Simulation summary

the reaction CH3OH* → CH2OH* + H* on Mo(110) precovered with 3.6 PF3 per nm² (1.12 nm² cell) was studied in optB88-vdW//rev-vdW-DF2 (remark: the same calculation in rev-vdW-DF2 missed its lab check on clean surfaces' barriers; any barrier to entering the layer is left out), where its TS energy vs. gas-phase reactant equals -0.42 eV.